First-principles data

When θ-Al2O3 is calculated with DD-PBE0, the calculated bandgap is 7.99 eV. In the lab, it shows a band gap of 7.4 eV (θ). We ran HSE06 hybrid DFT on V2Nb3 (space group Fmmm, #69) (remark: doubtful: it relaxed to a cell whose proportions differ from the given one's by over 8%) and found that its calculated bandgap is 0.00 eV. We ran RS-DDH on Sr4SnPbO8 (space group C2/m) (on the lattice of Sr4TiSnO8) and found that its calculated Eg (direct) is 4.910 eV. When cubic perovskite CsCaCl3 (space group Pm-3m) is calculated with GGA-PBEsol (remark: without LO-TO splitting), the highest-frequency Γ mode without LO–TO splitting is 270 1/cm.